Calculated properties

Crystal  Symmetry  Case  Theory  Remark  Result
single interstitial Zn atom in a-Ni50Ta50  -  inserted into the largest voids, then relaxed, average over sites  r2SCAN meta-GGA  this method missed its lab check; a learned potential made the glass; single hops understate the barrier to diffusion  lowest single-hop migration barrier 1.21 eV
silver at the coherent heterophase boundary joining the (111) plane of iridium to the (0001) plane of ruthenium  -  1 solute per 0.77 nm², 1:1 surface unit cell match, twist angle 0°, Ru strain 0.5% and 0.5%  r2SCAN meta-GGA  not checked against measurements; an idealized interface, with no sites tried inside the Ru  solute segregation energy to the lowest-energy site from a substitutional site in bulk Ir (negative if bound) -0.11 eV
β-Si3N4(0001) with NH2 and NH coverages of 6.0 and 6.0 nm⁻²  -  band of the bend of NH bonded to Ru and Si (the lower in wavenumber of 2 such; one mode per cell) at the reacting site after the step N-H* + RuCp2 → N-Ru(C5H5)* + CpH, 1.5 nm² surface cell  HSE06-D3(BJ)  not checked against measurements; the product may have lower forms; less sure, as it couples to atoms that were held  IR intensity per cell with the field normal to the surface 0.4 km/mol
cubic Y2O3  Ia-3  Si on Y's site next to a vacancy of Y, charge -1, spin 1/2, on the Y site with 6 O at a mean 2.28 Å and the Y site with 6 O at a mean 2.28 Å, about C1 symmetry, nucleus: O with 4 Y at 2.21 to 2.33 Å, 2.78 Å from the atom with the most spin  PBEsol on HSE06 geometries  this charge is never the stable one  ¹⁷O isotropic hyperfine coupling constant -9.27 MHz; ¹⁷O anisotropic HFCC A_aniso (A∥ = A_iso + 2A_aniso) -11.3 MHz; ¹⁷O NQCC 0.94 MHz; local spin population from Voronoi analysis 0.070 electrons
3C-SiC  F-43m, #216  vanadium interstitial, in the most stable geometry along its diffusion pathway  DFT (PBEsol)  a rival form or path lies close; not checked against measurements  lowest principal value of the elastic dipole tensor for q = +2, EF = E_VBM (positive = expansive) 15.8 eV; middle of the three eigenvalues of the elastic dipole P, charge state q = +2, Fermi level pinned at the VBM, P > 0 for expansion 20.0 eV; maximum principal elastic dipole, charge +2, EF − E_VBM = 0 (positive for expansion) 20.0 eV
Si  -  point defect Be_Si, charge -1, spin 1/2, about Cs symmetry, nucleus: Si with 4 Si at 2.36 to 2.37 Å, 3.91 Å from the atom with the most spin, mean of 2 alike  HSE06 hybrid DFT  probably depends on the cell's size; the isotropic part lacks core polarization  smallest-magnitude principal value of the ²⁹Si hyperfine tensor -3.11 MHz; intermediate-magnitude principal value of the ²⁹Si hyperfine tensor -3.37 MHz; ²⁹Si principal hyperfine coupling constant of largest magnitude -16.3 MHz
wet-chemical Si-Ge bond oxidation in SiGe (SiH(OH)2-GeH3 cluster) by aqueous H2O2 containing HF  -  3 additional explicit water molecules, 1 M preassociated etchant, stepwise oxidation  PBE0-D3(BJ)/SMD//B3LYP-D4  this method missed its lab check  relative Gibbs energy of the pre-reactive complex (25 °C, separated reactants as zero) 6.3 kJ mol⁻¹; Gibbs free energy difference ΔG at 25 °C of transition state 1 (Si-O formation accompanied by H transfer) with respect to the sum of the isolated reactants 60.6 kJ mol⁻¹; relative free energy ΔG of the adduct IM1 at 25 °C (separated reactants taken as zero) 58.9 kJ mol⁻¹; G_rel of the 2nd TS (H transfer, 25 °C, reference: reactants at infinite separation) 63.3 kJ mol⁻¹; free energy of intermediate 2 (an adduct) with respect to the isolated reactants at 25 °C 45.9 kJ mol⁻¹; relative free energy of the third TS with respect to the separated reactants, Ge-O forms, Si-Ge breaks, O-O breaks and H transfers, 25 °C 68.6 kJ mol⁻¹
amorphous InZnO_x (In/Zn = 2/1)  -  In atom (bonded to 5 O; 3.95 Å from the defect) at interstitial H (charge +1; as a hydroxyl; nearest metals Zn at 2.5 Å, In at 2.6 Å, In at 2.7 Å, In at 3.1 Å and Zn at 3.1 Å)  HSE06 on r²SCAN geometries  such values missed their lab check, which had only other elements; a learned potential made the glass; includes a lasting rearrangement of the glass  ¹¹⁵In C_Q 265 MHz